Calculated properties

formula & case & method & remark & result \\
\hline
clean rutile TiO$_2$(110) slab & ordered monolayer of the phosphonic acid C2H7O3P (R-PO(OH)2 → RPO3H* + H*, R = ethyl, H* on a surface anion), molecules packed at 2.61 per nm², 1 to a cell & BEEF-vdW on rev-vdW-DF2 geometries & not checked against measurements; sensitive to the slab's thickness & ΔE$_{rxn}$ per molecule (vs uncoated surface + gas, negative if favourable) -1.99 eV \\
unmodified nickel (111) & ordered monolayer of the thiol C12H23F3S (R-SH → RS* + ½ H2, R = 12,12,12-trifluorododecyl), molecules packed at 3.21 per nm², 1 to a cell & optB88-vdW on rev-vdW-DF2 geometries & not checked against measurements & ΔE$_{rxn}$ per molecule (vs uncoated surface + gas, negative if favourable) -3.05 eV \\
unmodified ZrN (100) surface & ordered monolayer of the thiol C10H5F17S (R-SH → RS* + ½ H2, R = 1H,1H,2H,2H-perfluorodecyl), molecules packed at 3.82 per nm², 2 to a cell & rev-vdW-DF2 & not checked against measurements & ΔE$_{rxn}$ per molecule (vs uncoated surface + gas, negative if favourable) -2.41 eV; area-normalized reaction energy with respect to the uncoated substrate and the vapor (negative values favorable) -9.2 eV/nm²; substrate work function before coating 2.73 eV \\
unmodified gold (111) & ordered monolayer of the thiol C6H5F9S (R-SH → RS* + ½ H2, R = 1H,1H,2H,2H-perfluorohexyl), molecules packed at 2.29 per nm², 1 to a cell & r2SCAN+rVV10 on rev-vdW-DF2 geometries & not checked against measurements; without the metal adatoms that real thiolates bind; without the herringbone reconstruction & ΔE$_{rxn}$ per molecule (vs uncoated surface + gas, negative if favourable) -1.29 eV \\
hydroxylated wurtzite ZnO(0001), with 5.6 bridging OH per nm² & ordered monolayer of the silanetriol C6H8O3Si (O-H* + R-Si(OH)3 → O-Si(OH)2R* + H2O, R = phenyl), molecules packed at 3.7 per nm², 2 to a cell & optB88-vdW on rev-vdW-DF2 geometries & not checked against measurements; the polar slab has an unscreened field; the silanes aren't cross-linked; protons moved, so the layer isn't quite the equation's product; includes a rearrangement of the surface & ΔE$_{rxn}$ per molecule (vs uncoated surface + gas, negative if favourable) -2.04 eV \\
bare monoclinic ZrO2(-111) & ordered monolayer of the thiol C6H5F9S (R-SH → RS* + H*, R = 1H,1H,2H,2H-perfluorohexyl, H* on a surface anion), 3.38 molecules per nm², 3 per cell & BEEF-vdW on rev-vdW-DF2 geometries & not checked against measurements; protons moved, so the layer isn't quite the equation's product & ΔE$_{rxn}$ per molecule (vs uncoated surface + gas, negative if favourable) -1.32 eV \\